{"compound": "SiH2(NMe2)2 adsorbed on bare RuAl(110)", "system": "coverage 1.00 per nm², reacted: split into SiC4H12N2 (on Al and Ru) and 2 × H (on Ru), 2 Si-H bonds opened", "method": "rev-vdW-DF2", "remark": "the same calculation in r2SCAN+rVV10 missed its lab check; other products may be lower", "reactive adsorption energy from the gas (negative if exothermic) [eV]": -3.66}